Simulation summary

According to phonons alone in r2SCAN, at 300 K, B4OSc3 (R-3m) (spin-orbit: if heavy) has a phonon-limited electrical resistivity at 300 K of 18.90 micro-ohm cm and a conduction-electron mean free path at 300 K calculated with r2SCAN plus any correction for spin-orbit interaction of 11.1 nm.
At the phonons alone in PBEsol, with the spins held in order, at 300 K level, MnNi2Pt (P4/mmm) shows a phonon-limited electrical resistivity at 300 K of 7.41 micro-ohm cm and a phonon-limited electron mean free path at 300 K of 15.0 nm.
At the phonons alone in r2SCAN, at 300 K level, Be13Li3Pd2 (P-6m2) (spin-orbit: if heavy) shows a phonon-limited electrical resistivity at 300 K of 36.34 micro-ohm cm and a conduction-electron mean free path at 300 K calculated with r2SCAN plus any correction for spin-orbit interaction of 5.0 nm.
According to phonons alone in PBEsol, with the spins held in order, at 300 K, Ge2Mn2Na (I4/mmm) has a phonon-limited electrical resistivity at 300 K of 47.11 micro-ohm cm and a phonon-limited electron mean free path at 300 K of 5.6 nm.
At the phonons alone in r2SCAN, at 300 K level, AsCNb2 MAX phase (spin-orbit: if heavy) shows a phonon-limited electrical resistivity at 300 K of 18.09 micro-ohm cm and a conduction-electron mean free path at 300 K calculated with r2SCAN plus any correction for spin-orbit interaction of 7.3 nm. Measurements on it find a resistivity of 130 μΩ cm (211 MAX phase, 300 K).
At the the Boltzmann equation for a metal (on r2SCAN's electron-phonon coupling, with PBEsol's spin-orbit correction) level, HfMoTaTc (F-43m) (spin-orbit: if heavy) shows a phonon-limited electrical resistivity at 300 K of 7.22 micro-ohm cm, a phonon-limited resistivity at 300 K along the most conductive direction (r2SCAN, with any spin-orbit correction) of 7.22 micro-ohm cm, a ρ_max/ρ_min over directions (r2SCAN, SOC-corrected where applicable) of 1.00, a conduction-electron mean free path at 300 K calculated with r2SCAN plus any correction for spin-orbit interaction of 10.3 nm, an electron transport relaxation time τtr at 300 K (Drude model, r2SCAN, incl. any SOC correction) of 12.7 fs and a r2SCAN square-wire resistivity ρ (w = 8 nm, T = 300 K, any SOC correction included) of 16.4 micro-ohm cm.
At the phonons alone in r2SCAN, at 300 K level, CoGe (P-62m) (spin-orbit: if heavy) shows a phonon-limited electrical resistivity at 300 K of 6.44 micro-ohm cm and a conduction-electron mean free path at 300 K calculated with r2SCAN plus any correction for spin-orbit interaction of 18.3 nm. Measurements on CoGe (phase not stated) find a resistivity of 220 μΩ cm (300 K, approximate value, undoped).
At the phonons alone in r2SCAN, at 300 K level, Ge4NbTi (F222) (spin-orbit: if heavy) shows a phonon-limited electrical resistivity at 300 K of 22.97 micro-ohm cm and a conduction-electron mean free path at 300 K calculated with r2SCAN plus any correction for spin-orbit interaction of 9.1 nm.